NbTa3N4 [Cm] | PBEsol | density of states within about 0.4 eV of the Fermi level: 0.174 states/eV per atom
ZrPtS2Se2 [P-3m1], +4.5% shear strain between [1-100] and [11-20] | r²SCAN+D3(BJ) | density of states within about 0.4 eV of the Fermi level: 0.110 states/eV per atom
Si6CGe5 [P3m1] | GFN1-xTB (tight binding) | density of states within about 0.4 eV of the Fermi level: 0.096 states/eV per atom
NiCoMo2Si8 [P2/m] | PBEsol | density of states within about 0.4 eV of the Fermi level: 0.347 states/eV per atom
CeVO4 [I41/amd], -1.6% biaxial strain in the (100) plane | PBE (remark: doubtful) | density of states within about 0.4 eV of the Fermi level: 0.754 states/eV per atom | spin polarisation near the Fermi level: 83.46 %
Nb2TiN3 [P4/mmm], +3.38% [110]/[001] shear strain | PBEsol | density of states within about 0.4 eV of the Fermi level: 0.465 states/eV per atom | energy relative to the unstrained cell: 3.610 meV/atom | shear stress: 3.548 GPa
Al9Nb3Ti4 [P4/mmm], -1% equibiaxial strain in (001) | revTPSS | density of states within about 0.4 eV of the Fermi level: 0.616 states/eV per atom | mean in-plane stress, positive in tension: -2.368 GPa
W2MoReSe8 [P3m1], -1.5% biaxial strain in the (10-10) plane | PBE+D3(BJ) | density of states within about 0.4 eV of the Fermi level: 0.249 states/eV per atom | largest spin moment on one atom: 0.001 μB | energy relative to the unstrained cell: 4.189 meV/atom | mean in-plane stress, positive in tension: -2.202 GPa